DFT results

Within r²SCAN, Ba2MgC6O6N6 in R-3 is found to have a Ba c-axis RMS displacement at 298 K of 0.107 Å, an rms displacement of Ba perpendicular to c at 298 K of 0.085 Å, a Mg c-axis RMS displacement at 298 K of 0.095 Å, an rms displacement of Mg perpendicular to c at 298 K of 0.084 Å, a C c-axis RMS displacement at 298 K of 0.098 Å and an rms displacement of C perpendicular to c at 298 K of 0.077 Å.
Within r²SCAN, orthorhombic BiGaO3 in #26 is found to have an RMS atomic displacement (O, a axis, 298 K) of 0.086 Å, a square root of the b-axis mean-square displacement of O at 298 K of 0.082 Å and an O c-axis RMS displacement at 298 K of 0.084 Å.
AgMnSnSe4 in Imma was studied in r²SCAN, where its RMS atomic displacement (Sn, a axis, 298 K) equals 0.129 Å, its square root of the b-axis mean-square displacement of Sn at 298 K equals 0.111 Å, its Sn c-axis RMS displacement at 298 K equals 0.113 Å, its RMS atomic displacement (Se, a axis, 298 K) equals 0.118 Å, its square root of the b-axis mean-square displacement of Se at 298 K equals 0.113 Å and its Se c-axis RMS displacement at 298 K equals 0.114 Å.
Within r²SCAN, orthorhombic Nd3GaO6 in #36 is found to have an RMS atomic displacement (Nd, a axis, 298 K) of 0.068 Å, a square root of the b-axis mean-square displacement of Nd at 298 K of 0.069 Å, a Nd c-axis RMS displacement at 298 K of 0.067 Å, an RMS atomic displacement (Ga, a axis, 298 K) of 0.076 Å, a square root of the b-axis mean-square displacement of Ga at 298 K of 0.069 Å and a Ga c-axis RMS displacement at 298 K of 0.061 Å.
Zn(AsF6)F in Imma was studied in r²SCAN, where its RMS atomic displacement (F, a axis, 298 K) equals 0.155 Å, its square root of the b-axis mean-square displacement of F at 298 K equals 0.167 Å and its F c-axis RMS displacement at 298 K equals 0.177 Å.
tetragonal Cs4Pa3O10 in #139 was studied in r²SCAN, where its Cs c-axis RMS displacement at 298 K equals 0.103 Å, its rms displacement of Cs perpendicular to c at 298 K equals 0.105 Å, its Pa c-axis RMS displacement at 298 K equals 0.065 Å, its rms displacement of Pa perpendicular to c at 298 K equals 0.060 Å, its O c-axis RMS displacement at 298 K equals 0.102 Å and its rms displacement of O perpendicular to c at 298 K equals 0.104 Å.
orthorhombic Ca2Cr2O5 in #46 was studied in r2SCAN+U, where its RMS atomic displacement (O, a axis, 298 K) equals 0.088 Å, its square root of the b-axis mean-square displacement of O at 298 K equals 0.082 Å and its O c-axis RMS displacement at 298 K equals 0.100 Å.
trigonal Na2SO3 in #147 was studied in r²SCAN, where its Na c-axis RMS displacement at 298 K equals 0.138 Å, its rms displacement of Na perpendicular to c at 298 K equals 0.137 Å, its S c-axis RMS displacement at 298 K equals 0.100 Å, its rms displacement of S perpendicular to c at 298 K equals 0.101 Å, its O c-axis RMS displacement at 298 K equals 0.166 Å and its rms displacement of O perpendicular to c at 298 K equals 0.130 Å.
stibioclaudetite (SbAsO3) was studied in r2SCAN+rVV10, where its RMS atomic displacement (O, a axis, 298 K) equals 0.121 Å, its square root of the b-axis mean-square displacement of O at 298 K equals 0.148 Å and its O c-axis RMS displacement at 298 K equals 0.116 Å.
monoclinic Ba2SrIn2As4 in #12 was studied in r2SCAN+rVV10, where its RMS atomic displacement (Ba, a axis, 298 K) equals 0.115 Å, its square root of the b-axis mean-square displacement of Ba at 298 K equals 0.115 Å, its Ba c-axis RMS displacement at 298 K equals 0.114 Å, its RMS atomic displacement (Sr, a axis, 298 K) equals 0.106 Å, its square root of the b-axis mean-square displacement of Sr at 298 K equals 0.097 Å and its Sr c-axis RMS displacement at 298 K equals 0.105 Å.
monoclinic AgMgGaSe3 in #8 was studied in r2SCAN+rVV10, where its RMS atomic displacement (Ag, a axis, 298 K) equals 0.179 Å, its square root of the b-axis mean-square displacement of Ag at 298 K equals 0.212 Å, its Ag c-axis RMS displacement at 298 K equals 0.172 Å, its RMS atomic displacement (Mg, a axis, 298 K) equals 0.136 Å, its square root of the b-axis mean-square displacement of Mg at 298 K equals 0.137 Å and its Mg c-axis RMS displacement at 298 K equals 0.135 Å.
BiCu2O4 in I41/a was studied in r²SCAN, where its Bi c-axis RMS displacement at 298 K equals 0.081 Å, its rms displacement of Bi perpendicular to c at 298 K equals 0.081 Å, its Cu c-axis RMS displacement at 298 K equals 0.062 Å, its rms displacement of Cu perpendicular to c at 298 K equals 0.077 Å, its O c-axis RMS displacement at 298 K equals 0.073 Å and its rms displacement of O perpendicular to c at 298 K equals 0.095 Å.
tetragonal KNaGdTaO5 in #129 was studied in r²SCAN, where its Ta c-axis RMS displacement at 298 K equals 0.067 Å, its rms displacement of Ta perpendicular to c at 298 K equals 0.070 Å, its O c-axis RMS displacement at 298 K equals 0.117 Å and its rms displacement of O perpendicular to c at 298 K equals 0.094 Å.
InAlRuO6 in P-31c was studied in r²SCAN, where its In c-axis RMS displacement at 298 K equals 0.063 Å, its rms displacement of In perpendicular to c at 298 K equals 0.066 Å, its Al c-axis RMS displacement at 298 K equals 0.074 Å, its rms displacement of Al perpendicular to c at 298 K equals 0.062 Å, its Ru c-axis RMS displacement at 298 K equals 0.062 Å and its rms displacement of Ru perpendicular to c at 298 K equals 0.052 Å.
orthorhombic BaTi2O5 in #62 was studied in r²SCAN, where its RMS atomic displacement (O, a axis, 298 K) equals 0.095 Å, its square root of the b-axis mean-square displacement of O at 298 K equals 0.085 Å and its O c-axis RMS displacement at 298 K equals 0.086 Å.
Within r²SCAN, tetragonal Ta2FePtSn2 in #122 is found to have a Ta c-axis RMS displacement at 298 K of 0.058 Å, an rms displacement of Ta perpendicular to c at 298 K of 0.058 Å, a Fe c-axis RMS displacement at 298 K of 0.059 Å, an rms displacement of Fe perpendicular to c at 298 K of 0.060 Å, a Pt c-axis RMS displacement at 298 K of 0.058 Å and an rms displacement of Pt perpendicular to c at 298 K of 0.058 Å.
orthorhombic ScRhSi2 in #62 was studied in r²SCAN, where its RMS atomic displacement (Sc, a axis, 298 K) equals 0.075 Å, its square root of the b-axis mean-square displacement of Sc at 298 K equals 0.071 Å, its Sc c-axis RMS displacement at 298 K equals 0.064 Å, its RMS atomic displacement (Rh, a axis, 298 K) equals 0.058 Å, its square root of the b-axis mean-square displacement of Rh at 298 K equals 0.062 Å and its Rh c-axis RMS displacement at 298 K equals 0.059 Å.
Within r²SCAN, Mn3Al9Si in P63/mmc is found to have a Mn c-axis RMS displacement at 298 K of 0.059 Å, an rms displacement of Mn perpendicular to c at 298 K of 0.061 Å, an Al c-axis RMS displacement at 298 K of 0.082 Å, an rms displacement of Al perpendicular to c at 298 K of 0.076 Å, a Si c-axis RMS displacement at 298 K of 0.060 Å and an rms displacement of Si perpendicular to c at 298 K of 0.072 Å.
α-OsP4 was studied in r²SCAN, where its RMS atomic displacement (Os, a axis, 298 K) equals 0.049 Å, its square root of the b-axis mean-square displacement of Os at 298 K equals 0.049 Å, its Os c-axis RMS displacement at 298 K equals 0.046 Å, its RMS atomic displacement (P, a axis, 298 K) equals 0.058 Å, its square root of the b-axis mean-square displacement of P at 298 K equals 0.058 Å and its P c-axis RMS displacement at 298 K equals 0.058 Å.
Within r2SCAN+rVV10, K3NbS4 in Pnma is found to have an RMS atomic displacement (S, a axis, 298 K) of 0.145 Å, a square root of the b-axis mean-square displacement of S at 298 K of 0.170 Å and a S c-axis RMS displacement at 298 K of 0.159 Å.
Within r2SCAN+U, monoclinic Ag2CuFeF7 in #15 is found to have an RMS atomic displacement (Ag, a axis, 298 K) of 0.136 Å, a square root of the b-axis mean-square displacement of Ag at 298 K of 0.155 Å, an Ag c-axis RMS displacement at 298 K of 0.150 Å, an RMS atomic displacement (Cu, a axis, 298 K) of 0.099 Å, a square root of the b-axis mean-square displacement of Cu at 298 K of 0.107 Å and a Cu c-axis RMS displacement at 298 K of 0.101 Å.
Within r2SCAN+rVV10, tetragonal AgIn3Sb2Te2 in #115 is found to have a Te c-axis RMS displacement at 298 K of 0.126 Å and an rms displacement of Te perpendicular to c at 298 K of 0.138 Å.
FeVO4-II was studied in r2SCAN+U, where its RMS atomic displacement (Fe, a axis, 298 K) equals 0.077 Å, its square root of the b-axis mean-square displacement of Fe at 298 K equals 0.076 Å, its Fe c-axis RMS displacement at 298 K equals 0.069 Å, its RMS atomic displacement (V, a axis, 298 K) equals 0.060 Å, its square root of the b-axis mean-square displacement of V at 298 K equals 0.065 Å and its V c-axis RMS displacement at 298 K equals 0.072 Å.
thortveitite-type Er2Si2O7 was studied in r²SCAN, where its RMS atomic displacement (O, a axis, 298 K) equals 0.081 Å, its square root of the b-axis mean-square displacement of O at 298 K equals 0.095 Å and its O c-axis RMS displacement at 298 K equals 0.087 Å.